Computed values

When Ru(CH2CHCH2)* dissociation to Ru(CH2CCH2)* + H* at the (0001) surface of ruthenium is calculated with harmonic transition-state theory on r²SCAN+rVV10//rev-vdW-DF2 (remark: the same calculation in rev-vdW-DF2 missed its lab check on barriers), the log10 kf(200 °C) in s⁻¹ is 8.5, the log10 kf(300 °C) in s⁻¹ is 9.1, the log10 kf(400 °C) in s⁻¹ is 9.6 and the log10 of the site-normalized backward rate constant in s⁻¹ at unit coverages, 300 °C is 6.7.

When an O atom (bonded to 2 In and 1 Ga at 1.84 to 2.10 Å) in amorphous indium gallium zinc oxide with an atomic ratio of In:Ga:Zn = 3:1:1 (melt-quench model no. 1, without defects) is calculated with r²SCAN with semicore states (remark: such values missed their lab check; a learned potential made the glass), the ¹⁷O quadrupolar coupling constant C_Q is 5.51 MHz.